First-principles data

Compound; Space group; Functional; Shear modulus [GPa]; E [GPa]
Lu-Fe compound LuFe; Cmcm; DFT-r2SCAN; 34; 87
Co8(AsPO7)(P2O7)3; P1; r²SCAN+U; 54; 141